1. UNi4In (No. 216), Ge-for-In substitution, substituted fraction x = 1/4: PET-OMat-S (machine-learned potential) energy of substitution -0.26 eV
2. H8CdCuO4Cl4 (No. 2), N-for-O substitution (2-fold site), substituted fraction x = 1/8: HLE16 net spin magnetisation per cell 0.999 μB, maximum spin magnetic moment on a single atom 0.462 μB
3. PdSn4 (100) (No. 125), 12.9 Å thick film: HISS (remark: doubtful: it includes the strain energy of another functional's geometry) surface energy γ 0.72 J m-2
4. Fe8Ni (100) (No. 139), 8.4 Å thick film: DFT-PBEsol E_vac − EF 4.07 eV